Formula & Symmetry & Method & Remark & ΔH$_{mix}$ relative to SnSiO$_{4}$ (C2) and HfSiO$_{4}$ (C2) [meV atom⁻¹] \\
\hline
HfSnSi$_{2}$O$_{8}$ & P1 & MS2 & doubtful: it includes the strain energy of another functional's geometry & 10.18 \\